Task: estimate the HSE03+SOC result for Bi1 Na1 O6 Zr2 in R3, rhombohedral.
Answer: computed smallest direct gap 4.115 eV, hole mass (harmonic mean over directions) 3.574 m_e, shear modulus (Hill average) 63.52 GPa, Young's modulus (Hill average) 156.8 GPa, elastic constant C11 203.3 GPa and elastic constant C12 71.78 GPa

Task: estimate the LDA result for Br1 H1 Tl1 in Immm, orthorhombic.
Answer: computed smallest direct gap 2.462 eV